With HSE06 hybrid DFT, we obtain for a three-N-backed Al dangling-bond trap near Si₃N₄ on polar-face Al₀.₂₅Ga₀.₇₅N (0.7 Å into the Al0.25Ga0.75N from interface 1, the metal face, (0001), of Al0.25Ga0.75N against Si3N4, total charge 0, reaction: among the atoms of Al-H + HF, a step that breaks Al-H and N-H and forms H-H) (remark: one path at one site in one model; a more direct path may be much lower; not checked against measurements) an energy of the transition state relative to the neutral passivated site alone and HF in the gas of -0.26 eV.
Calculations on a •Si≡O_3 centre near the Si(001)/SiO₂ interface (model 3) (3.6 Å into the amorphous SiO2 from interface 2, total charge 0, reaction: Si-H + HF → Si-F + H2) with HISS (remark: one path at one site in one model; more than one step, with one saddle converged; not checked against measurements) yield an energy of the transition state relative to the neutral passivated site alone and HF in the gas of 1.51 eV.